Sr2BiNbO6 [R3], neutral oxygen vacancy (V(O)) (4-fold site), supercell size: 30 atoms
functional: r²SCAN
onset of strong absorption (10 per μm): 3.382 eV
reflectance at 589 nm: 18.62 %
refractive index at 589 nm: 2.468
extinction coefficient at 589 nm: 0.322
refractive index at 193 nm: 1.939
extinction coefficient at 193 nm: 1.174

KAgSe [P4/nmm], (100) surface, 8.9 Å film
functional: HSE
calculated band gap: 1.48 eV

RhCuAl2 [Fm-3m], neutral Rh vacancy, 32-atom cell, from the pure elements
functional: DFT-LDA
remark: doubtful: it includes the strain energy of another functional's geometry
formation energy: 2.22 eV

SrMg2Y [P4/mmm], (110)-oriented surface, 5.6 Å slab
functional: optB88-vdW
work function: 2.33 eV

gray antimony (Sb), substitutional gold dopant (Au(Sb)), 1 out of 32
functional: HSE
substitution energy: 0.70 eV

NbAu2 [P6/mmm]
functional: r2SCAN+SOC
density of states within about 0.4 eV of the Fermi level: 0.344 states/eV per atom

Ca5Zn2Al [Fmmm], neutral aluminum vacancy (V(Al)), vs. pure elements, 32 atoms/cell
functional: r²SCAN
formation energy: 1.11 eV

ZrNbSn2S8 [Pm], bismuth substituting for tin (Bi(Sn)) (site 2 of 2), 1 out of 8
functional: rVV10
substitution energy: 0.28 eV

La3Y2Au3 [Immm], (001)-oriented surface, 10.9 Å slab
functional: r²SCAN
work function: 2.92 eV

In3Ga2As5 [C2], (100) surface, 9.4 Å film
functional: r²SCAN
mean distance to the nearest neighbour: 2.545 Å
distance between the film's outermost nuclei: 8.436 Å
shortest distance between two atoms: 2.483 Å

PbSnSSe [P21/m], neutral sulfur antisite on the lead site (S(Pb)), vs. pure elements, 32 atoms/cell
functional: HSE
remark: doubtful: it includes the strain energy of another functional's geometry
formation energy: 2.76 eV

Pt4GaSn [P4/mmm], (101)-oriented surface, 6.8 Å slab
functional: MACE-MPA-0 (machine-learned potential)
surface energy: 0.91 J/m2

WCrO4 [Cmmm], molybdenum substituting for tungsten (Mo(W)), 1 out of 4
functional: r²SCAN
remark: not the ground state
largest spin moment on one atom: 2.631 μB

V6Mo [R-3]
functional: MACE-MPA-0 (machine-learned potential)
bulk modulus: 193 GPa

TaNbSn [I4mm]
functional: PBEsol+DMFT
largest lasting moment of a d shell in the paramagnet: 0.015 μB
largest instantaneous moment of a d shell: 1.733 μB
mass enhancement of the quasiparticles: 1.055

BiSbSeTe2, tin substituting for antimony (Sn(Sb)) in a sheet, 1 out of 7
functional: r²SCAN
lattice constant a: 4.267 Å
height between the outermost atoms: 7.159 Å
mean distance from the doped site to its 6 nearest neighbours: 2.999 Å
change in area per atom: -0.052 %

Ba2LaRh [P4/nmm], (101) surface, 12.0 Å film
functional: HSE
calculated band gap: 0.00 eV

Sr2LaLuF10 [C2]
functional: GGA-PBEsol
mean electron effective mass: 0.96 m_e

La6IrP2Se3 [P-1], neutral lanthanum self-interstitial (La(i)), supercell size: 36 atoms
functional: r2SCAN+SOC
density of states within about 0.4 eV of the Fermi level: 0.498 states/eV per atom

Zr2Ta2MoC5 [Cm], boron substituting for carbon (B(C)) (next to 6 Ta), 1 out of 15
functional: r²SCAN
density of states within about 0.4 eV of the Fermi level: 0.288 states/eV per atom

PtAg2Cu3 [Pmmm], Cd substituting for Ag, 1 in 12
functional: GGA-PBEsol
substitution energy: -0.47 eV

Hf3Ti3Ge2Si [P31m]
functional: HSE
density of states within about 0.4 eV of the Fermi level: 0.409 states/eV per atom

TiCuAl4 [I4/mmm], lithium substituting for copper (Li(Cu)), 1 out of 4
functional: v2-sregTM
density of states within about 0.4 eV of the Fermi level: 0.808 states/eV per atom

V3Mo, slab model of the (100) surface, around 9 Å thick, {100} surface in the parent cubic setting, substitutional Nb on the outermost V sites
functional: GGA-PBEsol
calculated band gap: 0.00 eV

ScMn2Al5 [I4/mmm], (100)-oriented surface, 5.9 Å slab
functional: GGA-PBEsol
density of states within about 0.2 eV of the Fermi level: 0.725 states/eV per atom
largest spin moment on one atom: 3.053 μB

La6IrCo [R-3], (10-10)-oriented surface, 7.8 Å slab
functional: HISS
calculated band gap: 0.00 eV

MnI4 [P-1]
functional: rVV10
remark: doubtful: the moment doesn't fit the electron count, so bands are partly filled on this k-mesh
largest spin moment on one atom: 3.141 μB

TaVRuAl [F-43m], neutral Ta vacancy, 32-atom cell
functional: PBEsol+DMFT
largest lasting moment of a d shell in the paramagnet: 2.270 μB
largest instantaneous moment of a d shell: 2.712 μB

V6RhPt [Pm-3], iridium substituting for rhodium (Ir(Rh)), 1 out of 4
functional: AM05
remark: doubtful: it includes the strain energy of another functional's geometry
substitution energy: -0.68 eV

anti-ReO3 Cu3N, iridium substituting for copper (Ir(Cu)), 1 out of 24
functional: BEEF-vdW
remark: doubtful: the moment doesn't fit the electron count, so bands are partly filled on this k-mesh
calculated gap between filled and empty levels: 0.000 eV

Cu2Al [P-3m1], (11-20)-oriented surface, 8.2 Å slab
functional: HSE
work function: 4.67 eV

V3Se4 [C2/m], (110)-oriented surface, 16.0 Å slab
functional: GGA-PBEsol
remark: not the ground state
calculated band gap: 0.00 eV